Computed values

Crystal & System & Theory & Remark & Result \\
\hline
amorphous Al2O3 with 7.2 F per nm² & Cl atom (bonded to Ti; Cl-Ti 2.17 Å) of intact adsorbed TiCl4, coverage 0.90 per nm² & r²SCAN ΔSCF on r²SCAN+rVV10 geometries & its lab check passed, but had no case like this; one small patch, and a learned potential made the glass; the surface is metastable, as it has a lower form; partly dissociated, with a bond stretched by over 18%; a bond of the surface opens & BE(Cl 2p3/2) relative to E_vac of the surface prior to adsorption (single-line experimental calibration) 205.19 eV \\
α-cristobalite SiO2(101) with 4.9 single silanols per nm² & Cl atom (in Cl3H2MoO2; bonded to Mo; one of 3 alike) of the adsorbed product of the step O-MoOCl3* + H2O → O-MoCl3(OH)2* (earlier: MoOCl4 binds at O-H and loses Cl as HCl), coverage 0.61 per nm² & HSE06 ΔSCF on r²SCAN+rVV10 geometries & its lab check passed, but had no case like this; the product may have lower forms & BE(Cl 2p3/2) relative to E_vac of the surface prior to adsorption (single-line experimental calibration) 204.85 eV \\
bare Ru(0001) & Cl atom (in AlCl2; bonded to Al) of reacted AlCl3 (split into AlCl2 (on Ru) and Cl (on Ru)), coverage 0.99 per nm² & r²SCAN ΔSCF on r²SCAN+rVV10 geometries & its lab check passed, but had no case like this; other products may be lower & BE(Cl 2p3/2) relative to the Fermi edge with single-line experimental calibration 198.34 eV \\
clean W(110) surface & Cl atom (bonded to Mo) of intact adsorbed MoO2Cl2, surface coverage 0.88 nm⁻² & PBEsol ΔSCF on r²SCAN+rVV10 geometries & its lab check passed, but had no case like this; partly dissociated, with a bond stretched by over 18%; at best metastable, as a reacted form is lower & BE(Cl 2p3/2) relative to the Fermi edge with single-line experimental calibration 197.90 eV \\
clean Ir(111) surface & Cl atom (in AlCl2; bonded to Al, and to Ir of the surface) of the adsorbed product of the step AlCl3 → AlCl2* + Cl*, surface coverage 0.98 nm⁻² & PBEsol ΔSCF on r²SCAN+rVV10 geometries & its lab check passed, but had no case like this; the product may have lower forms & BE(Cl 2p3/2) relative to the Fermi edge with single-line experimental calibration 198.51 eV \\
clean surface of InGaZnO₄ in the amorphous phase & Cl atom (bonded to Ta, and to Ga of the surface) of intact adsorbed TaCl5, surface coverage 0.86 nm⁻² & r²SCAN ΔSCF on r²SCAN+rVV10 geometries & its lab check passed, but had no case like this; one small patch, and a learned potential made the glass; partly dissociated, with a bond stretched by over 18%; a bond of the surface opens & BE(Cl 2p3/2) relative to E_vac of the surface prior to adsorption (single-line experimental calibration) 205.45 eV \\
hydroxylated monoclinic HfO2(-111), with 2.3 terminal OH and 2.3 bridging OH per nm² & Cl atom (in Cl5Si2; bonded to Si; Cl-Si 2.17 Å) of reacted Si2Cl6 (split into Cl5Si2 (on Hf and O) and Cl (on Hf)), coverage 0.76 per nm² & r²SCAN ΔSCF on r²SCAN+rVV10 geometries & its lab check passed, but had no case like this; other products may be lower & BE(Cl 2p3/2) relative to E_vac of the surface prior to adsorption (single-line experimental calibration) 203.32 eV \\
clean RuAl(110) surface & Cl atom (bonded to 2 Ru and Al of the surface; one of 3 alike) of reacted GeCl4 (split into ClGe (on Ru) and 3 × Cl (on Al and Ru)), surface coverage 1.00 nm⁻² & r²SCAN ΔSCF on r²SCAN+rVV10 geometries & its lab check passed, but had no case like this; other products may be lower & BE(Cl 2p3/2) relative to the Fermi edge with single-line experimental calibration 198.90 eV \\
bare CoSi2(111), ending in a Si-Co-Si trilayer & Cl atom (in Cl3Hf; bonded to Hf, and to Si of the surface; one of 2 alike) of reacted HfCl4 (split into Cl3Hf (on Co and Si) and Cl (on Co and Si)), coverage 0.91 per nm² & RPBE ΔSCF on r²SCAN+rVV10 geometries & its lab check passed, but had no case like this; other products may be lower & BE(Cl 2p3/2) relative to the Fermi edge with single-line experimental calibration 198.81 eV \\
pristine p(2×2)-reconstructed Si(100) with buckled dimers & Cl atom (bonded to Si of the surface; one of 2 alike) of reacted GeCl4 (split into Cl2Ge (on Si) and 2 × Cl (on Si)), surface coverage 0.85 nm⁻² & PBEsol ΔSCF on r²SCAN+rVV10 geometries & its lab check passed, but had no case like this; other products may be lower & BE(Cl 2p3/2) relative to E_vac of the surface prior to adsorption (single-line experimental calibration) 204.12 eV \\
bare AlN(10-10) & Cl atom (in ClMoO2; bonded to Mo) of the adsorbed product of the step MoO2Cl2 → MoO2Cl* + Cl*, coverage 1.08 per nm² & PBEsol ΔSCF on r²SCAN+rVV10 geometries & its lab check passed, but had no case like this; the product may have lower forms & BE(Cl 2p3/2) relative to E_vac of the surface prior to adsorption (single-line experimental calibration) 203.70 eV \\
clean Mo(110) surface & Cl atom (in Cl2Ti; bonded to Ti, and to 3 Mo of the surface) of the adsorbed product of the step TiCl3* → TiCl2* + Cl* (earlier: TiCl4 dissociates at its bond to Cl), surface coverage 0.89 nm⁻² & RPBE ΔSCF on r²SCAN+rVV10 geometries & its lab check passed, but had no case like this; the product may have lower forms & BE(Cl 2p3/2) relative to the Fermi edge with single-line experimental calibration 199.86 eV \\
OH-terminated m-ZrO₂(-111) (4.5 bridging OH nm⁻²) & Cl atom (in Cl3Hf; bonded to Hf, and to Zr of the surface) of the adsorbed product of the step O-H* + HfCl4 → O-HfCl3* + HCl, surface coverage 0.75 nm⁻² & HSE06 ΔSCF on r²SCAN+rVV10 geometries & its lab check passed, but had no case like this; the product may have lower forms & BE(Cl 2p3/2) relative to E_vac of the surface prior to adsorption (single-line experimental calibration) 202.99 eV \\
clean NiSi(010) (Pnma setting, b the shortest axis) & Cl atom (bonded to Si of the surface; one of 2 alike) of reacted Si2Cl6 (split into Cl4Si2 (on Ni and Si) and 2 × Cl (on Si)), surface coverage 0.89 nm⁻² & PBEsol ΔSCF on r²SCAN+rVV10 geometries & its lab check passed, but had no case like this; the thin slab distorts; the surface is metastable, as it has a lower form; other products may be lower & BE(Cl 2p3/2) relative to the Fermi edge with single-line experimental calibration 198.64 eV \\
clean Rh(111) surface & Cl atom (bonded to Si) of intact adsorbed SiCl2, surface coverage 1.01 nm⁻² & r²SCAN ΔSCF on r²SCAN+rVV10 geometries & its lab check passed, but had no case like this; at best metastable, as a reacted form is lower & BE(Cl 2p3/2) relative to the Fermi edge with single-line experimental calibration 198.84 eV \\